First-principles data

HSE06 on r2SCAN geometries gives an O atom (bonded to 2 Ga and 1 Zn; 2.95 Å from the defect) at interstitial H (charge -1; as H on metal; nearest metals Ga at 1.6 Å, Zn at 2.0 Å, Ga at 2.6 Å, Zn at 3.1 Å and In at 3.2 Å) in amorphous InGaZnO4 of low density (5.53 g/cm³) (remark: such values missed their lab check; a learned potential made the glass; usually not the lowest form at this charge; the sign means little, as η is near 1) a nuclear quadrupole coupling constant C_Q of ¹⁷O of 4.49 MHz.